With PBEsol ΔSCF on r²SCAN geometries, we obtain for F_O–V_O in wurtzite BeO (charge +1, atom: Be with 2 O at 1.60 Å and 1 F at 2.09 Å, 1.4 Å from the defect) (remark: such values missed their lab check, which had only other elements) a Be 1s XPS chemical shift relative to the defect-free host of 0.71 eV.